Calculated properties

| formula | case | functional | remark | result |
|---|---|---|---|---|
| a-InGaZnO (In:Ga:Zn = 5:1:3) | O atom (bonded to 1 In, 1 Ga and 2 Zn; 2.66 Å from the defect) at an O vacancy holding one H (charge +1; as H on metal; the missing O was bonded to 2 In, 1 Ga and 1 Zn; nearest metals Ga at 2.0 Å, In at 2.3 Å, In at 2.5 Å, Zn at 2.5 Å and In at 3.4 Å) | r2SCAN | such values missed their lab check; a learned potential made the glass | NQCC C_Q for ¹⁷O -2.57 MHz; EFG asymmetry parameter η 0.23 |
| low-density amorphous InGaZnO4 (5.24 g/cm³) | Zn atom (bonded to 4 O; 3.67 Å from the defect) at interstitial H (charge -1; as a hydroxyl; nearest metals Zn at 2.4 Å, Zn at 2.5 Å, Zn at 2.6 Å, In at 3.1 Å and Ga at 3.3 Å) | LAK on r2SCAN geometries | such values missed their lab check; a learned potential made the glass; metals trap two of the electrons, and in HSE06 such forms are almost never as stable as charge +1; includes a lasting rearrangement of the glass | zinc-67 quadrupolar coupling C_Q -26.6 MHz |
| CaF2-type cobalt disilicide | diffusion of the Ta_Co-V_Co complex, path: the lowest for long-range travel | PBEsol | not checked against measurements | migration barrier 2.60 eV; pressure derivative of the migration barrier, dE_m/dP 5.2 Å3; lowest slope of migration energy vs. tensile biaxial strain in the (001) plane among hop orientations -221 meV/%; strain derivative of the migration barrier for biaxial strain in the (001) plane (tensile positive), maximum over orientations 123 meV/%; minimum strain derivative of the migration barrier over orientations, uniaxial stress along [100] (tensile strain positive) -122 meV/%; maximum strain derivative of the migration barrier over orientations, uniaxial stress along [100] (tensile strain positive) 91 meV/% |
| gas-phase ligand exchange Ru(EtCp)(dmpd) + AlH3 → RuH(EtCp) + AlH2(dmpd) | dmpd: 2,4-dimethylpentadienyl | PW6B95-D3(BJ)//ωB97X-D3(BJ) | not checked against measurements; one step's saddle wasn't found in DFT | relative enthalpy ΔH of the singlet TS in step 1 of 2 at 298 K (separated reactants as zero) 2.0 kJ/mol |
| gas-phase reaction WOF4 + NH3 → WOF3(NH2) + HF | - | PBE0-D3(BJ) | not checked against measurements; the barrier from the reactants' complex may be much higher | single-step enthalpy of the transition state relative to separated reactants at 298 K 72.0 kJ/mol; ΔS‡ (298 K, 1 bar), one step, relative to separated reactants -145 J/(mol K) |
| gaseous SiH2(NCO) | name: dihydrido(isocyanato)silicon | ωB97X-D3(BJ) | - | zero-point energy 0.797 eV; smallest harmonic wavenumber 46 1/cm; highest harmonic frequency ω_max 2398 1/cm |
| Sc–Bi pair (neutral atoms, isolated) | lowest electronic state found, relative to the separate atoms | scalar-relativistic CCSD(T) | not checked against measurements | interatomic potential energy U(r) at r = 0.45 Å 3227.4 eV; interatomic potential energy U(r) at r = 0.5 Å 2361.2 eV; interatomic potential energy U(r) at r = 0.6 Å 1334.5 eV; interatomic potential energy U(r) at r = 0.7 Å 779.5 eV; interatomic potential energy U(r) at r = 0.8 Å 477.6 eV; interatomic potential energy U(r) at r = 0.9 Å 305.9 eV |
| AlN(10-10) with all outermost Al and N atoms singly capped by F and H respectively | etch step *AlF + *N + HF(g) + H2O(g) → *AlF-F + *N-H + H2O(g) (HF splitting its H-F bond over AlF and N, with H2O as the proton's relay), 0.93 nm² cell | HSE06-D3(BJ)//r2SCAN+rVV10 | - | theoretical HOMO–LUMO gap of the thin slab before the step, including surface states 6.05 eV; slab HOMO energy vs. vacuum before the reaction step -9.18 eV; energy of the lowest unoccupied state of the initial slab, referenced to vacuum -3.14 eV; theoretical gap between the highest occupied and lowest unoccupied levels of the thin slab, surface states included, after the step and loss of any gaseous product 6.03 eV; slab HOMO energy vs. vacuum after reaction, with any gas-phase product removed -9.33 eV; vacuum-aligned lowest unoccupied level of the product slab, free of gaseous products -3.30 eV |
| Li single atom on defective free-standing 1H-MoS2 monolayer with one missing Mo atom | where it lands, in a periodic sheet of 80 atoms | HSE06+rVV10 on r2SCAN+rVV10 geometries | - | HOMO energy relative to the vacuum level on the atom's side -5.81 eV; LUMO energy relative to the vacuum level on the atom's side -5.08 eV |
| reaction Rh(EtCp)* + O* → Rh* + cyclo[C(CH2CH3)(O)CHCHCHCH]* on Rh(211) | - | optB88-vdW//rev-vdW-DF2 | the same calculation in rev-vdW-DF2 missed its lab check; the saddle is only one stage's, and another may be higher; DFT didn't follow the whole path | activation barrier with respect to the separately adsorbed reactants 2.14 eV |
| α-cristobalite SiO2(101) with 4.9 single silanols per nm² | C atom (in C2H8AlHfO3; bonded to 3 H and Al; one of 2 alike) of the adsorbed product of the step Hf-O-H* + AlMe3 → Hf-O-AlMe2* + CH4 (earlier: HfCl4 binds at O-H and loses Cl as HCl, then H2O replaces the grafted group's Cl with OH, releasing HCl (three times)), coverage 0.61 per nm² | r2SCAN+rVV10 | the product may have lower forms | d_C-H 1.09 Å; d_C-Al 1.95 Å; perpendicular height above the outermost heavy atom of the adsorbate-free substrate 4.4 Å |
| oxygen vacancy defect in an amorphous SiO2 capacitor with top and bottom Pt(111) electrodes | 1.5 Å from the electrode's outer plane at interface 1, at a site bonded to 2 Pt + 1 Si, 9.9×10¹³ per cm² | LAK | one site in one model; run without spin | Bader electrons gained by the electrode from the defect 1.11 |
| the transition state for diffusion of O into the Al/Sc-terminated Al3Sc(111) surface | 1.1 O atoms/nm², between its most stable site up to 2.15 Å deep and that 2.15 to 4.3 Å deep | rev-vdW-DF2 | - | lower transverse-mode frequency of oxygen in the rigid-lattice approximation 382 1/cm; higher of the two O vibrational frequencies perpendicular to the path (host atoms fixed) 582 1/cm |
| B4 zinc oxide | sulfur-tin pair (S_O–Sn_Zn), charge +2, C3v symmetry, local vibrational mode: the 2nd highest of 2 found about its light atoms, 2-fold degenerate, in a phonon gap | RPBE at r2SCAN's lattice | its lab check passed, but had no case like this; further local modes may be missing | mode frequency (harmonic) 337 1/cm |
| amorphous In-Ga-Zn oxide (In:Ga:Zn = 2:3:1) | O atom (bonded to 2 In and 1 Ga at 1.95 to 2.13 Å), defect-free, quenched sample 1 | LAK on r2SCAN geometries | such values missed their lab check; a learned potential made the glass | NQCC C_Q for ¹⁷O 5.63 MHz |
| wurtzite gallium nitride | gallium vacancy, net spin 0 μB at charge +1 and 1 μB at charge 0, in a metastable form at charge 0 | HISS | the spin is unsure; may be a broken-symmetry spin state | ΔQ (+1/0) 1.94 amu^½ Å; maximum ionic displacement between the +1 and 0 charge states 0.17 Å |